Simulation summary

Task: estimate the DFT (r2SCAN) result for Ta$_4$SiSb$_2$ [I4/mcm].
Answer: interband imaginary permittivity ε″ at 0.5 eV 38, interband imaginary permittivity ε″ at 0.75 eV 26, interband imaginary permittivity ε″ at 1 eV 22, interband imaginary permittivity ε″ at 1.25 eV 20, interband imaginary permittivity ε″ at 1.5 eV 23 and interband imaginary permittivity ε″ at 2 eV 24

Task: estimate the r²SCAN+rVV10 result for Tl5SbSe6 [C2/m].
Answer: interband imaginary permittivity ε″ at 3 eV 16 and interband imaginary permittivity ε″ at 5 eV 6.1

Task: estimate the DFT (r2SCAN) result for Ca$_3$Pt$_2$Sn$_4$ intermetallic [C2/m].
Answer: interband imaginary permittivity ε″ at 0.5 eV 41, interband imaginary permittivity ε″ at 0.75 eV 39, interband imaginary permittivity ε″ at 1 eV 30, interband imaginary permittivity ε″ at 1.25 eV 25, interband imaginary permittivity ε″ at 1.5 eV 20 and interband imaginary permittivity ε″ at 2 eV 13

Q: What does DFT (r2SCAN) give for the gold tin germanide Au$_8$Sn$_2$Ge [C2/m]?
A: The interband imaginary permittivity ε″ at 0.5 eV is 136, the interband imaginary permittivity ε″ at 0.75 eV is 75, the interband imaginary permittivity ε″ at 1 eV is 50, the interband imaginary permittivity ε″ at 1.25 eV is 39, the interband imaginary permittivity ε″ at 1.5 eV is 29 and the interband imaginary permittivity ε″ at 2 eV is 16.

Task: estimate the DFT (r2SCAN) result for Ag2RhGa [P4/mmm].
Answer: interband imaginary permittivity ε″ at 3 eV 12 and interband imaginary permittivity ε″ at 5 eV 6.3

Task: estimate the DFT (r2SCAN) result for SrLa$_2$Au intermetallic [P4mm].
Answer: interband imaginary permittivity ε″ at 0.5 eV 65, interband imaginary permittivity ε″ at 0.75 eV 37, interband imaginary permittivity ε″ at 1 eV 33, interband imaginary permittivity ε″ at 1.25 eV 33, interband imaginary permittivity ε″ at 1.5 eV 28 and interband imaginary permittivity ε″ at 2 eV 16

Q: What does DFT (r2SCAN) give for La$_2$AuGa$_3$ intermetallic [Pmm2]?
A: The interband imaginary permittivity ε″ at 0.5 eV is 56, the interband imaginary permittivity ε″ at 0.75 eV is 44, the interband imaginary permittivity ε″ at 1 eV is 31, the interband imaginary permittivity ε″ at 1.25 eV is 26, the interband imaginary permittivity ε″ at 1.5 eV is 14 and the interband imaginary permittivity ε″ at 2 eV is 13.

Q: What does DFT (r2SCAN) give for La$_6$RuRh$_2$Ir intermetallic [R3]?
A: The interband imaginary permittivity ε″ at 0.5 eV is 39, the interband imaginary permittivity ε″ at 0.75 eV is 31, the interband imaginary permittivity ε″ at 1 eV is 27, the interband imaginary permittivity ε″ at 1.25 eV is 25, the interband imaginary permittivity ε″ at 1.5 eV is 24 and the interband imaginary permittivity ε″ at 2 eV is 19.

Q: What does DFT (r2SCAN) give for the tantalum aluminum carbide Ta$_4$AlC$_3$ [P6$_3$/mmc]?
A: The interband imaginary permittivity ε″ at 3 eV is 13 and the interband imaginary permittivity ε″ at 5 eV is 10.

Q: What does r²SCAN+rVV10 give for the barium iridium palladium nitride Ba$_2$IrPdN [P4/mmm]?
A: The interband imaginary permittivity ε″ at 3 eV is 8.2 and the interband imaginary permittivity ε″ at 5 eV is 3.8.

Q: What does DFT (r2SCAN) give for SrCa$_3$Al$_8$ intermetallic [R3m]?
A: The interband imaginary permittivity ε″ at 0.5 eV is 62, the interband imaginary permittivity ε″ at 0.75 eV is 37, the interband imaginary permittivity ε″ at 1 eV is 29, the interband imaginary permittivity ε″ at 1.25 eV is 19, the interband imaginary permittivity ε″ at 1.5 eV is 19 and the interband imaginary permittivity ε″ at 2 eV is 14.

Q: What does DFT (r2SCAN) give for LaMgPtAl intermetallic [Amm2]?
A: The interband imaginary permittivity ε″ at 3 eV is 12 and the interband imaginary permittivity ε″ at 5 eV is 7.0.

Q: What does DFT (r2SCAN) give for the vanadium aluminum germanide VAlGe [P4/nmm]?
A: The interband imaginary permittivity ε″ at 0.5 eV is 28, the interband imaginary permittivity ε″ at 0.75 eV is 16, the interband imaginary permittivity ε″ at 1 eV is 14, the interband imaginary permittivity ε″ at 1.25 eV is 17, the interband imaginary permittivity ε″ at 1.5 eV is 17 and the interband imaginary permittivity ε″ at 2 eV is 18.

Q: What does DFT (r2SCAN) give for Sc$_5$ZnGa$_4$ intermetallic [P4/mmm]?
A: The interband imaginary permittivity ε″ at 0.5 eV is 13, the interband imaginary permittivity ε″ at 0.75 eV is 17, the interband imaginary permittivity ε″ at 1 eV is 22, the interband imaginary permittivity ε″ at 1.25 eV is 38, the interband imaginary permittivity ε″ at 1.5 eV is 38 and the interband imaginary permittivity ε″ at 2 eV is 25.

Task: estimate the DFT (r2SCAN) result for Hf5Ru6Sb [Immm].
Answer: interband imaginary permittivity ε″ at 0.5 eV 25, interband imaginary permittivity ε″ at 0.75 eV 15, interband imaginary permittivity ε″ at 1 eV 14, interband imaginary permittivity ε″ at 1.25 eV 19, interband imaginary permittivity ε″ at 1.5 eV 27 and interband imaginary permittivity ε″ at 2 eV 20

Task: estimate the DFT (r2SCAN) result for MnCrN2 [I-42d].
Answer: interband imaginary permittivity ε″ at 0.5 eV 19, interband imaginary permittivity ε″ at 0.75 eV 24, interband imaginary permittivity ε″ at 1 eV 22, interband imaginary permittivity ε″ at 1.25 eV 16, interband imaginary permittivity ε″ at 1.5 eV 19 and interband imaginary permittivity ε″ at 2 eV 19

Task: estimate the DFT (r2SCAN) result for the lanthanum palladium germanide La$_3$Pd$_4$Ge$_2$ [C2/m].
Answer: interband imaginary permittivity ε″ at 3 eV 9.9 and interband imaginary permittivity ε″ at 5 eV 7.4

Q: What does DFT (r2SCAN) give for Y$_2$NiSn$_6$ intermetallic [Cmmm]?
A: The interband imaginary permittivity ε″ at 0.5 eV is 53, the interband imaginary permittivity ε″ at 0.75 eV is 48, the interband imaginary permittivity ε″ at 1 eV is 34, the interband imaginary permittivity ε″ at 1.25 eV is 30, the interband imaginary permittivity ε″ at 1.5 eV is 31 and the interband imaginary permittivity ε″ at 2 eV is 23.

Task: estimate the DFT (r2SCAN) result for Pd$_4$Pt$_2$Zn intermetallic [C2/m].
Answer: interband imaginary permittivity ε″ at 3 eV 11 and interband imaginary permittivity ε″ at 5 eV 4.7

Q: What does DFT (r2SCAN) give for Y4RuRh [I41/amd]?
A: The interband imaginary permittivity ε″ at 3 eV is 12 and the interband imaginary permittivity ε″ at 5 eV is 8.1.

Task: estimate the DFT (r2SCAN) result for Ti6C4Bi [Cmcm].
Answer: interband imaginary permittivity ε″ at 3 eV 16 and interband imaginary permittivity ε″ at 5 eV 11

Q: What does DFT (r2SCAN) give for the scandium iron ruthenium phosphide ScFeRuP$_2$ [I-4m2]?
A: The interband imaginary permittivity ε″ at 3 eV is 13 and the interband imaginary permittivity ε″ at 5 eV is 11.

Q: What does DFT (r2SCAN) give for the tungsten ruthenium boride W$_2$Ru$_6$B [Fm-3m]?
A: The interband imaginary permittivity ε″ at 3 eV is 30 and the interband imaginary permittivity ε″ at 5 eV is 10.

Q: What does DFT (r2SCAN) give for BaPd$_2$PtIn$_4$ intermetallic [R-3m]?
A: The interband imaginary permittivity ε″ at 0.5 eV is 46, the interband imaginary permittivity ε″ at 0.75 eV is 40, the interband imaginary permittivity ε″ at 1 eV is 29, the interband imaginary permittivity ε″ at 1.25 eV is 21, the interband imaginary permittivity ε″ at 1.5 eV is 19 and the interband imaginary permittivity ε″ at 2 eV is 9.9.

Task: estimate the DFT (r2SCAN) result for the rhodium platinum germanide RhPt$_3$Ge$_2$ [Pmc2$_1$].
Answer: interband imaginary permittivity ε″ at 0.5 eV 40, interband imaginary permittivity ε″ at 0.75 eV 38, interband imaginary permittivity ε″ at 1 eV 34, interband imaginary permittivity ε″ at 1.25 eV 34, interband imaginary permittivity ε″ at 1.5 eV 26 and interband imaginary permittivity ε″ at 2 eV 22

Task: estimate the DFT (r2SCAN) result for Ca2Ni4Ge3Sb [P-4m2].
Answer: interband imaginary permittivity ε″ at 3 eV 8.3 and interband imaginary permittivity ε″ at 5 eV 8.5

Q: What does DFT (r2SCAN) give for Sc3Ni3Zn [Cmcm]?
A: The interband imaginary permittivity ε″ at 3 eV is 13 and the interband imaginary permittivity ε″ at 5 eV is 6.3.

Q: What does DFT (r2SCAN) give for LaCoAl2 [Cmcm]?
A: The interband imaginary permittivity ε″ at 3 eV is 15 and the interband imaginary permittivity ε″ at 5 eV is 7.6.

Task: estimate the r²SCAN+rVV10 result for the potassium strontium telluride K$_8$SrTe$_6$ [I-42m].
Answer: interband imaginary permittivity ε″ at 0.5 eV 1.1, interband imaginary permittivity ε″ at 0.75 eV 0.43, interband imaginary permittivity ε″ at 1 eV 0.11, interband imaginary permittivity ε″ at 1.25 eV 0.04, interband imaginary permittivity ε″ at 1.5 eV 0.02 and interband imaginary permittivity ε″ at 2 eV 0.01

Task: estimate the DFT (r2SCAN) result for Ag$_4$Au$_2$Sn intermetallic [C2/m].
Answer: interband imaginary permittivity ε″ at 0.5 eV 43, interband imaginary permittivity ε″ at 0.75 eV 46, interband imaginary permittivity ε″ at 1 eV 43, interband imaginary permittivity ε″ at 1.25 eV 32, interband imaginary permittivity ε″ at 1.5 eV 31 and interband imaginary permittivity ε″ at 2 eV 18

Task: estimate the DFT (r2SCAN) result for the yttrium scandium sulfide Y$_2$ScS$_3$ [P-3m1].
Answer: interband imaginary permittivity ε″ at 3 eV 1.2 and interband imaginary permittivity ε″ at 5 eV 3.7

Task: estimate the DFT (r2SCAN) result for Nb$_6$AlSn intermetallic [Amm2].
Answer: interband imaginary permittivity ε″ at 3 eV 21 and interband imaginary permittivity ε″ at 5 eV 11